First-principles data

According to r²SCAN with HSE06 band edges, an interstitial Co atom (Co_i) in monoclinic hafnium(IV) oxide (in the growth that favours it most, with chemical potentials relative to the elements of 0 eV for Co) (remark: a lower state may be missing; an unsure finite-size correction; not checked against measurements) has a charge-state +4 formation energy (EF at the VB maximum) of -4.75 eV and a charge-state +3 formation energy (EF at the VB maximum) of -4.67 eV. At the r²SCAN with HSE06 band edges level, Sn on Ga's site in zinc-blende GaAs in F-43m (in the growth that favours it most, with chemical potentials relative to the elements of -0.14 eV for Sn and -0.9 eV for Ga) (remark: not checked against measurements) shows a charge-state +1 formation energy (EF at the VB maximum) of -0.40 eV, a charge-state -1 formation energy (EF at the VB maximum) of 3.09 eV and a formation energy with the Fermi level at midgap of 0.27 eV. According to r²SCAN+rVV10 with HSE06 band edges, an interstitial Ru atom (Ru_i) in γ-indium(II) selenide (in the growth that favours it most, with chemical potentials relative to the elements of 0 eV for Ru) (remark: a lower state may be missing; the defect may not keep this charge in a larger cell; not checked against measurements) has a charge-state -2 formation energy (EF at the VB maximum) of 4.98 eV. At the r²SCAN with HSE06 band edges level, substitutional Y on the Pb site (YPb) in tetragonal lead(II) titanate in P4mm, no. 99 (in the growth that favours it most, with chemical potentials relative to the elements of -6 eV for Y and 0 eV for Pb) (remark: not checked against measurements) shows a charge-state +1 formation energy (EF at the VB maximum) of -1.62 eV, a charge-state 0 formation energy (EF at the VB maximum) of 1.34 eV and a formation energy with the Fermi level at midgap of -0.10 eV. At the r²SCAN+rVV10 with HSE06 band edges level, substitutional Sn on the Sb site (SnSb) in aluminium antimonide (AlSb) in F-43m, no. 216 (in the growth that favours it most, with chemical potentials relative to the elements of 0 eV for Sn and -0.48 eV for Sb) (remark: the defect may not keep this charge in a larger cell; not checked against measurements) shows a charge-state +1 formation energy (EF at the VB maximum) of 1.24 eV. At the r²SCAN with HSE06 band edges + a hydrogenic model with r²SCAN's band mass level, an interstitial Li atom (Li_i) in β-gallium sesquioxide in C2/m, no. 12 (with chemical potentials relative to the elements of 0 eV for Li) (remark: a lower state may be missing; not checked against measurements) shows a charge-state 0 formation energy (EF at the VB maximum) of 0.29 eV. At the r²SCAN+rVV10 with HSE06 band edges level, an interstitial Pd atom (Pd_i) in 2H-moly disulfide (in the growth that favours it most, with chemical potentials relative to the elements of -0.01 eV for Pd) (remark: a lower state may be missing; not checked against measurements) shows a charge-state 0 formation energy (EF at the VB maximum) of 1.20 eV and a formation energy with the Fermi level at midgap of 1.20 eV. According to r²SCAN+rVV10 with HSE06 band edges, an interstitial Cu atom (Cu_i) in wurtzite cadmium monosulfide (in the growth that favours it most, with chemical potentials relative to the elements of 0 eV for Cu) (remark: a lower state may be missing; the defect may not keep this charge in a larger cell; not checked against measurements) has a charge-state +2 formation energy (EF at the VB maximum) of 0.00 eV. According to r²SCAN+rVV10 with HSE06 band edges, an interstitial Cr atom (Cr_i) in AlIn3As4 in P-43m, no. 215 (an ordered alloy, in the growth that favours it most, with chemical potentials relative to the elements of -0.08 eV for Cr) (remark: a lower state may be missing; the defect may not keep this charge in a larger cell; not checked against measurements) has a charge-state +3 formation energy (EF at the VB maximum) of 0.94 eV. According to r²SCAN with HSE06 band edges, substitutional Fe on the Ga site (FeGa) in zinc-blende gallium monophosphide (in the growth that favours it most, with chemical potentials relative to the elements of -0.09 eV for Fe and -0.25 eV for Ga) (remark: not checked against measurements) has a charge-state 0 formation energy (EF at the VB maximum) of 1.45 eV, a charge-state -1 formation energy (EF at the VB maximum) of 2.39 eV, a charge-state -2 formation energy (EF at the VB maximum) of 4.26 eV and a formation energy with the Fermi level at midgap of 1.26 eV. According to r²SCAN+rVV10 with HSE06 band edges, substitutional Si on the B site (SiB) in h-boron nitride (in the growth that favours it most, with chemical potentials relative to the elements of 0 eV for Si and -0.47 eV for B) (remark: not converged with the cell's size; not checked against measurements) has a charge-state +1 formation energy (EF at the VB maximum) of -0.38 eV, a charge-state 0 formation energy (EF at the VB maximum) of 3.17 eV, a charge-state -1 formation energy (EF at the VB maximum) of 6.86 eV and a formation energy with the Fermi level at midgap of 2.37 eV. According to r²SCAN+rVV10 with HSE06 band edges, substitutional Ru on the As site (RuAs) in diarsenic triselenide (As2Se3) in C2/m, no. 12 (on the 4i site with 6 Se neighbours at a mean 2.68 Å, in the growth that favours it most, with chemical potentials relative to the elements of -1.42 eV for Ru and -0.14 eV for As) (remark: not checked against measurements) has a charge-state +1 formation energy (EF at the VB maximum) of 0.64 eV, a charge-state 0 formation energy (EF at the VB maximum) of 0.90 eV, a charge-state -1 formation energy (EF at the VB maximum) of 1.55 eV, a charge-state -2 formation energy (EF at the VB maximum) of 2.88 eV, a charge-state -3 formation energy (EF at the VB maximum) of 3.55 eV and a formation energy with the Fermi level at midgap of 0.90 eV. According to r²SCAN with HSE06 band edges, substitutional Re on the In site (ReIn) in IGZO (ZnInGaO4) in R3m, no. 160 (in the growth that favours it most, with chemical potentials relative to the elements of 0 eV for Re and -0.93 eV for In) (remark: an unsure finite-size correction; not checked against measurements) has a charge-state +4 formation energy (EF at the VB maximum) of -4.78 eV. At the r²SCAN+rVV10 with HSE06 band edges level, an interstitial Cr atom (Cr_i) in cubic indium monophosphide in F-43m, no. 216 (in the growth that favours it most, with chemical potentials relative to the elements of -0.4 eV for Cr) (remark: a lower state may be missing; not checked against measurements) shows a charge-state +2 formation energy (EF at the VB maximum) of 0.64 eV, a charge-state +1 formation energy (EF at the VB maximum) of 0.81 eV and a formation energy with the Fermi level at midgap of 1.52 eV. At the r²SCAN with HSE06 band edges level, Ca on Sr's site in Aurivillius-phase SrBi2Ta2O9 in Cmc21 (in the growth that favours it most, with chemical potentials relative to the elements of -5.61 eV for Ca and -5.53 eV for Sr) (remark: not checked against measurements) shows a charge-state 0 formation energy (EF at the VB maximum) of 0.20 eV and a formation energy with the Fermi level at midgap of 0.20 eV. At the r²SCAN with HSE06 band edges + a hydrogenic model with r²SCAN's band mass level, an interstitial Ru atom (Ru_i) in bixbyite diindium trioxide (in the growth that favours it most, with chemical potentials relative to the elements of 0 eV for Ru) (remark: a lower state may be missing; not checked against measurements) shows a charge-state +1 formation energy (EF at the VB maximum) of 1.30 eV and a charge-state 0 formation energy (EF at the VB maximum) of 3.88 eV. At the r²SCAN with HSE06 band edges level, substitutional Ce on the Si site (CeSi) in beta-trisilicon tetranitride (in the growth that favours it most, with chemical potentials relative to the elements of -3.08 eV for Ce and -1.6 eV for Si) (remark: not converged with the cell's size; not checked against measurements) shows a charge-state +1 formation energy (EF at the VB maximum) of 3.74 eV, a charge-state 0 formation energy (EF at the VB maximum) of 4.41 eV, a charge-state -1 formation energy (EF at the VB maximum) of 7.76 eV, a charge-state -2 formation energy (EF at the VB maximum) of 13.48 eV and a formation energy with the Fermi level at midgap of 4.41 eV. According to r²SCAN with HSE06 band edges, substitutional Mn on the Al site (MnAl) in B3 aluminium arsenide (in the growth that favours it most, with chemical potentials relative to the elements of -0.51 eV for Mn and -0.73 eV for Al) (remark: a lower state may be missing; the defect may not keep this charge in a larger cell; not checked against measurements) has a charge-state +2 formation energy (EF at the VB maximum) of 1.48 eV. According to r²SCAN+rVV10 with HSE06 band edges + a hydrogenic model with r²SCAN's band mass, substitutional C on the Te site (CTe) in α-germanium(II) telluride (in the growth that favours it most, with chemical potentials relative to the elements of 0 eV for C and -0.08 eV for Te) (remark: not checked against measurements) has a charge-state 0 formation energy (EF at the VB maximum) of 3.62 eV and a charge-state -1 formation energy (EF at the VB maximum) of 3.62 eV. According to r²SCAN with HSE06 band edges, substitutional Mo on the Al site (MoAl) in Al7BN8 in Cm, no. 8 (an ordered alloy, on the 4b site with 4 N neighbours at a mean 1.90 Å, in the growth that favours it most, with chemical potentials relative to the elements of 0 eV for Mo and -2.17 eV for Al) (remark: the host itself is unstable; the chemical potentials are unsure; an unsure finite-size correction; not checked against measurements) has a charge-state +3 formation energy (EF at the VB maximum) of -4.51 eV. According to r²SCAN with HSE06 band edges, Hf on Si's site in 4H-SiC in P63mc (on the 2a site with 4 C neighbours at a mean 1.88 Å, in the growth that favours it most, with chemical potentials relative to the elements of -1.65 eV for Hf and -0.07 eV for Si) (remark: the defect may not keep this charge in a larger cell; not checked against measurements) has a charge-state -1 formation energy (EF at the VB maximum) of 6.64 eV. At the r²SCAN with HSE06 band edges level, substitutional Be on the Al site (BeAl) in alpha-aluminium trifluoride in R-3c, no. 167 (in the growth that favours it most, with chemical potentials relative to the elements of -8.34 eV for Be and -12.23 eV for Al) (remark: not checked against measurements) shows a charge-state -1 formation energy (EF at the VB maximum) of 5.29 eV and a formation energy with the Fermi level at midgap of 0.04 eV. At the r²SCAN with HSE06 band edges level, substitutional Ge on the Y site (GeY) in Al3YN4 in Cm, no. 8 (an ordered alloy, in the growth that favours it most, with chemical potentials relative to the elements of 0 eV for Ge and -2.89 eV for Y) (remark: the host itself is unstable; the chemical potentials are unsure; not checked against measurements) shows a charge-state +1 formation energy (EF at the VB maximum) of -3.94 eV and a formation energy with the Fermi level at midgap of -2.09 eV. At the r²SCAN with HSE06 band edges level, an interstitial Ta atom (Ta_i) in wurtzite aluminium nitride (in the growth that favours it most, with chemical potentials relative to the elements of -0.18 eV for Ta) (remark: a lower state may be missing; an unsure finite-size correction; not checked against measurements) shows a charge-state +5 formation energy (EF at the VB maximum) of -1.76 eV, a charge-state +3 formation energy (EF at the VB maximum) of 1.50 eV and a formation energy with the Fermi level at midgap of 9.90 eV.